Simulation summary

| Crystal | Symmetry | Case | Theory | Remark | Result |
|---|---|---|---|---|---|
| InGaZnO4 | P2/m | F on O's site next to N on O's site, Ga and Zn ordered in rows, charge +1, spin 1/2, on the O site with 2 Ga and 2 Zn at a mean 2.03 Å and the O site with 3 In and 1 Zn at a mean 2.12 Å, about Cs symmetry, nucleus: O with 1 Ga at 1.96 Å and 3 In at 2.19 to 2.24 Å, 2.81 Å from the atom with the most spin, mean of 2 alike | DD-PBE0 on HSE06 geometries | - | isotropic hyperfine parameter a for ¹⁷O -7.71 MHz; anisotropic ¹⁷O hyperfine coupling constant b (A∥ = a + 2b) -4.57 MHz; oxygen-17 quadrupole coupling constant (QCC) -1.39 MHz; net spin within the atom's Voronoi cell 0.024 electrons |
| quartz (O₂Si) | No. 154 | iron interstitial defect (Feᵢ), charge +2, spin 2, about C1 symmetry, nucleus: O with 2 Si at 1.64 to 1.66 Å, 2.46 Å from the atom with the most spin | r²SCAN on HSE06 geometries | in a test radical the isotropic part was over 25% off the all-electron value | isotropic hyperfine parameter a for ¹⁷O -6.55 MHz; anisotropic ¹⁷O hyperfine coupling constant b (A∥ = a + 2b) -1.78 MHz |
| alpha-Al₂O₃ | No. 167 | nitrogen substituting for oxygen next to an oxygen-site vacancy (N_O–V_O), charge 0, spin 1/2, about C1 symmetry, nucleus: O with 4 Al at 1.88 to 2.00 Å, 1.94 Å from the atom with the most spin | PBEsol on HSE06 geometries | - | isotropic hyperfine parameter a for ¹⁷O -28.4 MHz; anisotropic ¹⁷O hyperfine coupling constant b (A∥ = a + 2b) -4.24 MHz; oxygen-17 quadrupole coupling constant (QCC) 2.77 MHz; net spin within the atom's Voronoi cell 0.031 electrons |
| baddeleyite-type HfO₂ | - | arsenic substituting for oxygen (As_O), charge 0, spin 1/2, on the O site with 3 Hf at a mean 2.08 Å, about C1 symmetry, nucleus: O with 4 Hf at 2.13 to 2.33 Å, 2.98 Å from the atom with the most spin | hybrid DFT (HSE06) | this charge is never the stable one | isotropic hyperfine parameter a for ¹⁷O -15.9 MHz; anisotropic ¹⁷O hyperfine coupling constant b (A∥ = a + 2b) -3.45 MHz; oxygen-17 quadrupole coupling constant (QCC) -1.06 MHz; EFG asymmetry parameter η 0.33; net spin within the atom's Voronoi cell 0.028 electrons; N_s↑ − N_s↓ in the atom's PAW sphere 0.002 electrons |
| zircon-type HfO₄Si | - | nitrogen substituting for oxygen next to a hydrogen interstitial defect (N_O–Hᵢ), charge +1, spin 1/2, about C1 symmetry, nucleus: O with 1 Si at 1.64 Å and 2 Hf at 2.14 to 2.29 Å, 2.64 Å from the atom with the most spin | r²SCAN on HSE06 geometries | this charge is never the stable one; in a test radical the isotropic part was over 25% off the all-electron value | isotropic hyperfine parameter a for ¹⁷O -13.9 MHz; anisotropic ¹⁷O hyperfine coupling constant b (A∥ = a + 2b) -4.69 MHz |